r2SCAN gives a neutral vacant O site in copper magnesium oxide Cu2MgO4 in I4_1/a, tetragonal (at the O-rich extreme) a formation enthalpy of 1.80 eV.
r2SCAN gives a neutral vacant N site in strontium zinc nitride SrZn2N2 in P-3m1, trigonal (at the N-rich extreme) a formation enthalpy of 1.89 eV.
r2SCAN predicts that a neutral vacant O site in titanium tin oxide TiSnO4 in P-42_1m, tetragonal (at the O-rich extreme) has a formation enthalpy of 4.20 eV.
r2SCAN+rVV10 predicts that a neutral vacant Al site in cesium aluminum oxide CsAlO2 in Fd-3m, cubic (at the Al-rich extreme) has a formation enthalpy of 13.73 eV.
r2SCAN+U gives a neutral vacant Si site in LiVSiO4 in Pnma, orthorhombic (at the Si-rich extreme) a formation enthalpy of 5.83 eV.
r2SCAN predicts that a neutral vacant O site in uranium niobium oxide UNb2O7 in Cmcm, orthorhombic (at the O-rich extreme) has a formation enthalpy of 4.24 eV.
r2SCAN gives a neutral vacant Cu site in barium copper sulfide BaCuS3 in P2_1, monoclinic (at the Cu-rich extreme) a formation enthalpy of 1.36 eV.
r2SCAN predicts that a neutral vacant Sc site in scandium aluminum germanide ScAlGe in Cmcm, orthorhombic (at the Sc-rich extreme) has a formation enthalpy of 3.20 eV.